DFT results

Q: What does DFT-r2SCAN give for trigonal NbPb7Se2 [P3m1]?
A: The E_form is -0.32 eV per atom.

Q: What does DFT-r2SCAN give for LiCuSe [P4/nmm]?
A: The atomic volume is 16.6 A^3/atom.